At the SCAN+rVV10 level, the La-Sc-Pt-Ga compound LaScPt2Ga2 (space group P-3m1) shows an electronic density of states near the Fermi level (within about 0.2 eV) of 0.593 states/eV per atom.
According to HSE06, La2PTe (space group R-3m) has a calculated E_gap of 0.0 eV.